Simulation summary

When a C-site vacancy (V_C) in C₆H₅K₂NaO₇ (P1̄, No. 2) (2i site at (0.33, 0.95, 0.78), in equilibrium with the host's decomposition products) is calculated with r2SCAN+rVV10 with HSE06 band edges (remark: further charges may be stable), the formation energy at the VBM for charge state 0 is 0.85 eV.